First-principles data

La3Pt4As2 (space group C2/m, monoclinic)
functional: DFT (r2SCAN)
partial DOS of La 5d states at EF per eV and La atom: 0.31
partial DOS of La 4f states at EF per eV and La atom: 0.062
partial DOS of Pt 5d states at EF per eV and Pt atom: 0.23
partial DOS of As 4s states at EF per eV and As atom: 0.027
partial DOS of As 4p states at EF per eV and As atom: 0.25

Zr3NbRh2 (space group P4/mmm)
functional: DFT (r2SCAN)
partial DOS of Zr 4d states at EF per eV and Zr atom: 0.54
partial DOS of Nb 4d states at EF per eV and Nb atom: 1.20
partial DOS of Rh 4d states at EF per eV and Rh atom: 0.35